Computed values

Task: estimate the SevenNet-l3i5 (machine-learned potential) result for orthorhombic V6CrMn (space group Cmmm) (at p = 5 GPa).
Answer: atomic volume 12 Å³ per atom

Q: What does rVV10 give for monoclinic Zn2HgP6F6 (space group C2/m)?
A: The B_0 is 47 GPa.

Task: estimate the evGW0@r2SCAN result for triclinic Sr2Pb4O4BrCl3 (space group P1) (-3% isotropic strain within the (001) plane).
Answer: calculated band gap E_g 3.3 eV

Q: What does r2SCAN give for tetragonal Cs2TlCl5 (space group I4mm) (ε_[110] = +0.75%, uniaxial)?
A: The average electron effective mass is 0.71 m0.